DFT results

Calculations on the gas-phase ion-pair formation e⁻ + Ga(NCO) → Ga⁺ + NCO⁻ + e⁻ with PBE0-D3(BJ)//ωB97X-D3(BJ) (remark: not checked against measurements) yield a thermochemical threshold at 0 K of 7.22 eV.
Calculations on the gas-phase ion-pair formation e⁻ + Mo(CO)2(PH3) → Mo(CO)(PH3)⁻ (rearranged) + CO⁺ + e⁻ with r2SCAN-D4//ωB97X-D3(BJ) (remark: not checked against measurements) yield a thermochemical threshold at 0 K of 14.31 eV.
With PBE0-D3(BJ)//ωB97X-D3(BJ), we obtain for the gas-phase reaction e + CH2FCH2 → C2H3F + H⁺ + 2e (parent molecule: 2-fluoroethyl radical) (remark: not checked against measurements) a thermochemical threshold at 0 K of 15.09 eV.
With PBE0-D3(BJ)//ωB97X-D3(BJ), we obtain for the gas-phase dissociative electron attachment e⁻ + ReO2(NMe2) → ReO2 + NMe2⁻ (remark: not checked against measurements) a thermochemical threshold at 0 K of 3.92 eV.